Computed values

At the WC level, ordered Al1.5Ga0.5O3 (space group Cm) shows a formation energy referenced to the C2/m phases of Ga2O3 and Al2O3 of 18.16 meV atom⁻¹.